- half-Heusler MgNiSb (F-43m): PBEsol + Boltzmann transport (remark: the same calculation in r2SCAN missed its lab check) electron mean free path at 295 K, as ρλ over the phonon-limited resistivity 13.0 nm, current-weighted electron mean free path at 295 K 13.9 nm
- L21 AgAuZn2: PBEsol + Boltzmann transport (remark: the same calculation in r2SCAN missed its lab check) electron mean free path at 295 K, as ρλ over the phonon-limited resistivity 13.2 nm, current-weighted electron mean free path at 295 K 14.2 nm
- hexagonal NiSb: PBEsol + Boltzmann transport (remark: the same calculation in r2SCAN missed its lab check) electron mean free path at 295 K, as ρλ over the phonon-limited resistivity (along a) 11.7 nm, electron mean free path at 295 K, as ρλ over the phonon-limited resistivity (along c) 9.82 nm, current-weighted electron mean free path at 295 K (along a) 12.5 nm, current-weighted electron mean free path at 295 K (along c) 11.9 nm
- B2 RuAl (No. 221): RPBE + Boltzmann transport (remark: the same calculation in r2SCAN missed its lab check) electron mean free path at 295 K, as ρλ over the phonon-limited resistivity 7.88 nm, current-weighted electron mean free path at 295 K 8.46 nm
- LuRu (Pm-3m): r2SCAN+SOC + Boltzmann transport (remark: the same calculation in r2SCAN missed its lab check) electron mean free path at 295 K, as ρλ over the phonon-limited resistivity 9.23 nm, current-weighted electron mean free path at 295 K 10.9 nm
- cubic MgCu4In (No. 216): r2SCAN+SOC + Boltzmann transport (remark: the same calculation in r2SCAN missed its lab check) electron mean free path at 295 K, as ρλ over the phonon-limited resistivity 9.73 nm, current-weighted electron mean free path at 295 K 11.0 nm
- cubic PtAg3 (No. 221): RPBE + Boltzmann transport (remark: the same calculation in r2SCAN missed its lab check) electron mean free path at 295 K, as ρλ over the phonon-limited resistivity 35.5 nm, current-weighted electron mean free path at 295 K 38.1 nm
- CuAl2-type AgIn2: RPBE + Boltzmann transport (remark: the same calculation in r2SCAN missed its lab check) electron mean free path at 295 K, as ρλ over the phonon-limited resistivity (along a) 6.57 nm, electron mean free path at 295 K, as ρλ over the phonon-limited resistivity (along c) 6.14 nm, current-weighted electron mean free path at 295 K (along a) 7.15 nm, current-weighted electron mean free path at 295 K (along c) 6.95 nm